{"compound": "gaseous SiCpH3", "system": "name: (cyclopentadienyl)silane", "method": "ωB97M-V//ωB97X-D3(BJ)", "C(2p) character of the hole left by vertical ionisation [%]": 97, "rms radius of the hole orbital for vertical ionization [Å]": 1.7}
{"compound": "gaseous Si(allyl)Me3", "system": "name: (allyl)trimethylsilane", "method": "ωB97M-V//ωB97X-D3(BJ)", "C(2p) character of the hole left by vertical ionisation [%]": 87, "Si(3p) character of the hole left by vertical ionisation [%]": 6, "H(1s) character of the hole left by vertical ionisation [%]": 4, "rms radius of the hole orbital for vertical ionization [Å]": 1.9}
{"compound": "gaseous Ga(CH2Ph)Cl2", "system": "name: (benzyl)dichlorogallium", "method": "ωB97M-V//ωB97X-D3(BJ)", "C(2p) character of the hole left by vertical ionisation [%]": 88, "Cl(3p) character of the hole left by vertical ionisation [%]": 4, "rms radius of the hole orbital for vertical ionization [Å]": 2.2}
{"compound": "gaseous ZrCp2Cl2", "system": "name: dichlorobis(cyclopentadienyl)zirconium", "method": "ωB97M-V//ωB97X-D3(BJ)", "C(2p) character of the hole left by vertical ionisation [%]": 72, "Cl(3p) character of the hole left by vertical ionisation [%]": 20, "Zr(4d) character of the hole left by vertical ionisation [%]": 6, "rms radius of the hole orbital for vertical ionization [Å]": 2.6}
{"compound": "gaseous InMeF(dmp)", "system": "name: (3-dimethylaminopropyl)fluoro(methyl)indium", "method": "ωB97M-V//ωB97X-D3(BJ)", "C(2p) character of the hole left by vertical ionisation [%]": 68, "H(1s) character of the hole left by vertical ionisation [%]": 8, "In(5p) character of the hole left by vertical ionisation [%]": 8, "F(2p) character of the hole left by vertical ionisation [%]": 4, "rms radius of the hole orbital for vertical ionization [Å]": 2.1}
{"compound": "gaseous C6F5", "system": "name: pentafluorophenyl radical", "method": "ωB97M-V//ωB97X-D3(BJ)", "remark": "spin-contaminated", "C(2p) character of the hole left by vertical ionisation [%]": 72, "F(2p) character of the hole left by vertical ionisation [%]": 24, "proportion of the orbital vacated on vertical ionisation lying outside the occupied shells of the free atoms [%]": 5, "rms radius of the hole orbital for vertical ionization [Å]": 1.9}
{"compound": "gaseous LiCp", "system": "name: (cyclopentadienyl)lithium", "method": "ωB97M-V//ωB97X-D3(BJ)", "C(2p) character of the hole left by vertical ionisation [%]": 98, "rms radius of the hole orbital for vertical ionization [Å]": 1.7}
{"compound": "gaseous WPhCl5", "system": "name: pentachloro(phenyl)tungsten", "method": "ωB97M-V//ωB97X-D3(BJ)", "C(2p) character of the hole left by vertical ionisation [%]": 83, "Cl(3p) character of the hole left by vertical ionisation [%]": 12, "rms radius of the hole orbital for vertical ionization [Å]": 2.2}
{"compound": "gaseous C2H3F", "system": "name: fluoroethylene", "method": "ωB97M-V//ωB97X-D3(BJ)", "C(2p) character of the hole left by vertical ionisation [%]": 81, "F(2p) character of the hole left by vertical ionisation [%]": 15, "proportion of the orbital vacated on vertical ionisation lying outside the occupied shells of the free atoms [%]": 5, "rms radius of the hole orbital for vertical ionization [Å]": 1.3}
{"compound": "gaseous CuCp(NMe3)", "system": "name: (cyclopentadienyl)(trimethylamine)copper", "method": "ωB97M-V//ωB97X-D3(BJ)", "C(2p) character of the hole left by vertical ionisation [%]": 69, "Cu(3d) character of the hole left by vertical ionisation [%]": 28, "rms radius of the hole orbital for vertical ionization [Å]": 1.8}
{"compound": "gaseous ZrCp2Me2", "system": "name: bis(cyclopentadienyl)dimethylzirconium", "method": "ωB97M-V//ωB97X-D3(BJ)", "C(2p) character of the hole left by vertical ionisation [%]": 72, "Zr(4d) character of the hole left by vertical ionisation [%]": 13, "Zr(5s) character of the hole left by vertical ionisation [%]": 5, "H(1s) character of the hole left by vertical ionisation [%]": 4, "rms radius of the hole orbital for vertical ionization [Å]": 2.0}
{"compound": "gaseous C2H", "system": "name: ethynyl radical", "method": "ωB97M-V//ωB97X-D3(BJ)", "C(2p) character of the hole left by vertical ionisation [%]": 94, "proportion of the orbital vacated on vertical ionisation lying outside the occupied shells of the free atoms [%]": 6, "rms radius of the hole orbital for vertical ionization [Å]": 1.1}
{"compound": "gaseous B(allyl)Me2", "system": "name: (allyl)dimethylborane", "method": "ωB97M-V//ωB97X-D3(BJ)", "C(2p) character of the hole left by vertical ionisation [%]": 87, "H(1s) character of the hole left by vertical ionisation [%]": 5, "B(2p) character of the hole left by vertical ionisation [%]": 4, "rms radius of the hole orbital for vertical ionization [Å]": 1.8}
{"compound": "gaseous CF3OCF=CF2", "system": "name: perfluoro(methyl vinyl ether)", "method": "ωB97M-V//ωB97X-D3(BJ)", "C(2p) character of the hole left by vertical ionisation [%]": 56, "F(2p) character of the hole left by vertical ionisation [%]": 29, "O(2p) character of the hole left by vertical ionisation [%]": 6, "proportion of the orbital vacated on vertical ionisation lying outside the occupied shells of the free atoms [%]": 8, "rms radius of the hole orbital for vertical ionization [Å]": 1.5}
{"compound": "gaseous GaEt2Cl", "system": "name: chlorodiethylgallium", "method": "ωB97M-V//ωB97X-D3(BJ)", "C(2p) character of the hole left by vertical ionisation [%]": 66, "H(1s) character of the hole left by vertical ionisation [%]": 11, "Cl(3p) character of the hole left by vertical ionisation [%]": 10, "Ga(4p) character of the hole left by vertical ionisation [%]": 8, "rms radius of the hole orbital for vertical ionization [Å]": 2.3}
{"compound": "gaseous Hf(iPr)Cl3", "system": "name: trichloro(isopropyl)hafnium", "method": "ωB97M-V//ωB97X-D3(BJ)", "C(2p) character of the hole left by vertical ionisation [%]": 57, "H(1s) character of the hole left by vertical ionisation [%]": 16, "Hf(5d) character of the hole left by vertical ionisation [%]": 16, "rms radius of the hole orbital for vertical ionization [Å]": 1.7}
{"compound": "gaseous HfPhCl3", "system": "name: trichloro(phenyl)hafnium", "method": "ωB97M-V//ωB97X-D3(BJ)", "C(2p) character of the hole left by vertical ionisation [%]": 93, "rms radius of the hole orbital for vertical ionization [Å]": 2.0}
{"compound": "gaseous InMe2(O2CH)", "system": "name: (formato)dimethylindium", "method": "ωB97M-V//ωB97X-D3(BJ)", "C(2p) character of the hole left by vertical ionisation [%]": 78, "In(5p) character of the hole left by vertical ionisation [%]": 10, "H(1s) character of the hole left by vertical ionisation [%]": 5, "rms radius of the hole orbital for vertical ionization [Å]": 2.1}
{"compound": "gaseous Ga(MeCp)Me2", "system": "name: dimethyl(methylcyclopentadienyl)gallium", "method": "ωB97M-V//ωB97X-D3(BJ)", "C(2p) character of the hole left by vertical ionisation [%]": 88, "H(1s) character of the hole left by vertical ionisation [%]": 5, "rms radius of the hole orbital for vertical ionization [Å]": 2.0}
{"compound": "gaseous Zn(allyl)Me", "system": "name: (allyl)(methyl)zinc", "method": "ωB97M-V//ωB97X-D3(BJ)", "C(2p) character of the hole left by vertical ionisation [%]": 90, "rms radius of the hole orbital for vertical ionization [Å]": 2.1}
{"compound": "gaseous SiH3(CH2Ph)", "system": "name: (benzyl)silane", "method": "ωB97M-V//ωB97X-D3(BJ)", "C(2p) character of the hole left by vertical ionisation [%]": 92, "rms radius of the hole orbital for vertical ionization [Å]": 2.1}
{"compound": "gaseous ZnCp2", "system": "name: bis(cyclopentadienyl)zinc", "method": "ωB97M-V//ωB97X-D3(BJ)", "C(2p) character of the hole left by vertical ionisation [%]": 98, "rms radius of the hole orbital for vertical ionization [Å]": 2.0}
{"compound": "gaseous RhCp(CO)2", "system": "name: dicarbonyl(cyclopentadienyl)rhodium", "method": "ωB97M-V//ωB97X-D3(BJ)", "C(2p) character of the hole left by vertical ionisation [%]": 60, "Rh(4d) character of the hole left by vertical ionisation [%]": 29, "O(2p) character of the hole left by vertical ionisation [%]": 9, "rms radius of the hole orbital for vertical ionization [Å]": 2.1}
{"compound": "gaseous LaEtCl2", "system": "name: dichloro(ethyl)lanthanum", "method": "ωB97M-V//ωB97X-D3(BJ)", "C(2p) character of the hole left by vertical ionisation [%]": 66, "La(5d) character of the hole left by vertical ionisation [%]": 15, "H(1s) character of the hole left by vertical ionisation [%]": 7, "rms radius of the hole orbital for vertical ionization [Å]": 1.6}